DFT results

Formula, Space group, Case, Method, Remark, Result, experiment
4H-silicon carbide, -, "titanium atom occupying a carbon lattice site, lattice site of multiplicity 2 and Wyckoff letter b, bonded to 4 Si, bond lengths averaging 1.88 Å", DD-RSH-CAM, less sure for a partly filled d or f shell; this method missed its lab check, (+3/+2) charge transition level above the VBM 0.33 eV; (+3/+2) charge transition level below the CBM 3.01 eV; (+2/+1) charge transition level above the VBM 1.67 eV; (+2/+1) charge transition level below the CBM 1.67 eV; (+1/0) charge transition level above the VBM 2.70 eV; donor ionization energy (+1/0) 0.64 eV, "SiC (4H, P63mc): defect level below the conduction band = 0.17 eV (for Ti, donor), defect level below the conduction band = 0.13 eV (for Ti, donor, shallower of two levels)"
monoclinic hafnium dioxide, P2₁/c, "interstitial hydrogen paired with interstitial nitrogen, energetically preferred configuration in each charge state", DFT-r2SCAN, not checked against measurements, "(+2/0) charge transition level above the VBM 1.24 eV; d(ET − EV)/dp, +2/0 level -7 meV/GPa; pressure coefficient of the energy separation from the (+2/0) level up to the CBM 13 meV/GPa", -
HfZrO4, Pc, "Y on Hf's site, net spin 1 μB at charge 0 and 0 μB at charge -1", DD-r²SCAN, the same atoms are lower as another defect; the host itself traps this carrier about as well, acceptor ionization energy (0/-1) 0.99 eV; (0/-1) charge transition level below the CBM 5.34 eV, -
cadmium atom replacing tungsten in a free-standing 2H-WSe₂ monolayer, -, -, dielectric-dependent range-separated hybrid r²SCAN, such values missed their lab check, (-1/-2) charge transition level above the VBM 2.42 eV; (-1/-2) charge transition level below the CBM 0.15 eV; (-1/-2) charge transition level relative to the vacuum level -3.34 eV, -
m-zirconium oxide, -, "mercury atom occupying a zirconium lattice site, spin-polarized, total moment 0 μB at charge state +2 and 1 μB at charge state +1", DD-r²SCAN, the host itself traps this carrier about as well, (+2/+1) charge transition level above the VBM 0.90 eV; (+2/+1) charge transition level below the CBM 5.11 eV, -
silicon, -, "interstitial vanadium, spin-polarized, total moment 4 μB at charge state +1 and 5 μB at charge state 0", DFT-HSE06, the spin is unsure; this level is far from its measurements, (+1/0) charge transition level above the VBM 0.98 eV; donor ionization energy (+1/0) 0.16 eV, -
Re on S's site in free-standing monolayer 2H-MoS2, -, -, DFT-HSE06, a charge is only barely stable; such values missed their lab check, (+1/0) charge transition level above the VBM 0.09 eV; donor ionization energy (+1/0) 2.13 eV; (+1/0) charge transition level relative to the vacuum level -6.29 eV, -
IGZO, P2/m, "gallium interstitial, cation-ordered structure, total magnetic moment 0 μB for q = +3 and 1 μB for q = +2, metastable configuration at q = +3", DD-r²SCAN, the same atoms are lower as another defect; one charge is never the lowest (negative U), (+3/+2) charge transition level above the VBM 3.23 eV; (+3/+2) charge transition level below the CBM 0.86 eV, -
β-Si3N4, P63/m, "C on N's site next to interstitial O, in its lowest form at each charge", DD-r²SCAN, not checked against measurements, "acceptor ionization energy (0/-1) 2.02 eV; d(ET − EV)/dp, 0/-1 level -6 meV/GPa; pressure coefficient of the energy separation from the (0/-1) level up to the CBM 20 meV/GPa", -
2H-molybdenum diselenide, P6₃/mmc, bromine atom occupying a selenium lattice site, r²SCAN+rVV10 with HSE06 band edges, this method missed its lab check, (+1/0) charge transition level above the VBM 1.05 eV; donor ionization energy (+1/0) 0.35 eV, -
cristobalite-like germanium diselenide, I4̄2d, boron atom occupying a germanium lattice site, DFT-HSE06, the host's gap may be too narrow; not checked against measurements, (+1/-1) charge transition level above the VBM 0.45 eV; (+1/-1) charge transition level below the CBM 2.03 eV, -
free-standing puckered SnSe ML with Sb at one Sn site, -, -, dielectric-dependent range-separated hybrid r²SCAN, such values missed their lab check, (+1/-1) charge transition level above the VBM 1.27 eV; (+1/-1) charge transition level below the CBM 0.92 eV; (+1/-1) charge transition level relative to the vacuum level -3.81 eV, -